Computed values

formula, symmetry, theory, result
CrVO3, R3c, Boltzmann equation in r2SCAN+U, "proportion of κ_lat due to intermode phonon tunnelling at 300 K (Boltzmann transport, r²SCAN+U) 1.00 %; r2SCAN+U BTE mode-averaged phonon linewidth normalized by frequency at 300 K 0.74 %"
orthorhombic VPO4, Cmcm, Boltzmann equation in r2SCAN+U, "proportion of κ_lat due to intermode phonon tunnelling at 300 K (Boltzmann transport, r²SCAN+U) 1.26 %; r2SCAN+U BTE mode-averaged phonon linewidth normalized by frequency at 300 K 0.88 %"
MgMo2O4, Fd-3m, Boltzmann equation in r2SCAN+U+rVV10, "proportion of κ_lat due to intermode phonon tunnelling at 300 K (Boltzmann transport, r²SCAN+U) 2.00 %; r2SCAN+U BTE mode-averaged phonon linewidth normalized by frequency at 300 K 0.50 %"
RbCuO2, Cmcm, Boltzmann equation in r2SCAN+U, "proportion of κ_lat due to intermode phonon tunnelling at 300 K (Boltzmann transport, r²SCAN+U) 4.20 %; κ_lat anisotropy ratio (max/min) at 300 K from BTE calculations using r2SCAN with a Hubbard U correction 7.81; minimum over directions of the lattice thermal conductivity κ_l at 300 K from Boltzmann transport using r2SCAN with a Hubbard U correction 1.60 W/(m·K); r2SCAN+U BTE mode-averaged phonon linewidth normalized by frequency at 300 K 3.16 %; orientation-averaged phonon thermal conductivity at T = 300 K from r²SCAN+U Boltzmann transport calculations 5.44 W/(m·K)"
Sr3Fe2O5, Immm, Boltzmann equation in r2SCAN+U, "proportion of κ_lat due to intermode phonon tunnelling at 300 K (Boltzmann transport, r²SCAN+U) 8.93 %; mean relative phonon linewidth at 300 K (r2SCAN+U) 3.0 %"
ZrGeO3, R-3, Boltzmann equation in r2SCAN+U+rVV10, "proportion of κ_lat due to intermode phonon tunnelling at 300 K (Boltzmann transport, r²SCAN+U) 4.83 %; minimum over directions of the lattice thermal conductivity κ_l at 300 K from Boltzmann transport using r2SCAN with a Hubbard U correction 2.25 W/(m·K); κ_lat anisotropy ratio (max/min) at 300 K from BTE calculations using r2SCAN with a Hubbard U correction 3.75; r2SCAN+U BTE mode-averaged phonon linewidth normalized by frequency at 300 K 3.57 %; orientation-averaged phonon thermal conductivity at T = 300 K from r²SCAN+U Boltzmann transport calculations 6.38 W/(m·K)"
CuFeGaO4, Imma, Boltzmann equation in r2SCAN+U, "proportion of κ_lat due to intermode phonon tunnelling at 300 K (Boltzmann transport, r²SCAN+U) 10.35 %; mean relative phonon linewidth at 300 K (r2SCAN+U) 2.9 %"
CaCu2O3, Pmmn, Boltzmann equation in r2SCAN+U, "proportion of κ_lat due to intermode phonon tunnelling at 300 K (Boltzmann transport, r²SCAN+U) 4.27 %; mean relative phonon linewidth at 300 K (r2SCAN+U) 2.3 %"
Li3Ni5O10, P1, Boltzmann equation in r2SCAN+U, "proportion of κ_lat due to intermode phonon tunnelling at 300 K (Boltzmann transport, r²SCAN+U) 7.16 %; r2SCAN+U BTE mode-averaged phonon linewidth normalized by frequency at 300 K 1.81 %"
AuAsO4, C2/c, Boltzmann equation in r2SCAN+U, "proportion of κ_lat due to intermode phonon tunnelling at 300 K (Boltzmann transport, r²SCAN+U) 2.80 %; κ_lat anisotropy ratio (max/min) at 300 K from BTE calculations using r2SCAN with a Hubbard U correction 3.13; minimum over directions of the lattice thermal conductivity κ_l at 300 K from Boltzmann transport using r2SCAN with a Hubbard U correction 3.99 W/(m·K); mean relative phonon linewidth at 300 K (r2SCAN+U) 1.5 %; mean phonon thermal conductivity κ_ph at 300 K calculated using r2SCAN with a Hubbard U correction 8.67 W/(m·K)"
spinel Cu2GeO4, I41/amd, Boltzmann equation in r2SCAN+U, "proportion of κ_lat due to intermode phonon tunnelling at 300 K (Boltzmann transport, r²SCAN+U) 3.00 %; r2SCAN+U BTE mode-averaged phonon linewidth normalized by frequency at 300 K 1.10 %"
Dy3CrO6, R-3, Boltzmann equation in r2SCAN+U, "proportion of κ_lat due to intermode phonon tunnelling at 300 K (Boltzmann transport, r²SCAN+U) 2.40 %; r2SCAN+U BTE mode-averaged phonon linewidth normalized by frequency at 300 K 1.24 %"